First-principles data

| formula | case | functional | remark | ¹¹⁵In quadrupole coupling C_Q (eQV_zz/h) [MHz] |
|---|---|---|---|---|
| InGaZnO4 in the amorphous phase | In atom (bonded to 5 O; 2.91 Å from the defect) at an O vacancy (charge 0; the missing O was bonded to 3 In and 1 Zn; nearest metals In at 1.3 Å, In at 2.1 Å, Zn at 2.2 Å, In at 2.9 Å and Ga at 3.0 Å) | HSE06 on r2SCAN geometries | such values missed their lab check, which had only other elements; a learned potential made the glass | -330 |